Computed values

crystal & system & functional & remark & ΔE_FS vs. neutral site + H2(g) [eV] \\
\hline
an O vacancy near the interface of orthorhombic HfO2(100) on amorphous SiO2 & 3.0 Å into the orthorhombic HfO2 from interface 1, total charge 0, reaction: among the atoms of the O vacancy + H2, a step that breaks Hf-H and forms Hf-H and Hf-H & HISS & one path at one site in one model; not checked against measurements & -1.14 \\
near-interfacial O vacancy in the Al2O3/InP(001) heterostructure (In-terminated substrate) & 0.1 Å into the amorphous Al2O3 from interface 1, the upper cation-terminated (001) face of InP against Al2O3, total charge 0, reaction: the O vacancy + H2 → 2 H on its cations & RPBE & one path at one site in one model; the products have a lower arrangement; not checked against measurements & 1.17 \\